First-principles data

[PBE] Ba4ZnCd3O4Se4 in Pm (remark: doubtful: the cell and its end members may not have kept one structure): energy of mixing from BaZnOSe and BaCdOSe in the Pm structure = 2.664 meV/atom